First-principles data

According to LAK, rhombohedral ordered In0.8Al0.2As in R3m, No. 160 has a formation energy of -0.46 eV/atom.

According to MACE-MPA-0 (machine-learned potential), monoclinic In6AlGaTe7S in Cm, No. 8 has a formation energy of -0.36 eV/atom.

According to vdW-DF-C09, monoclinic Sr4Ca4Sn3Ge in Pm, No. 6 has a formation energy of -0.80 eV/atom.

At the MACE-MPA-0 (machine-learned potential) level, cotunnite-type BaH2 shows a formation energy of -0.56 eV/atom. In the lab, BaH2 (Pnma) shows a formation enthalpy of -177 kJ/mol (298 K).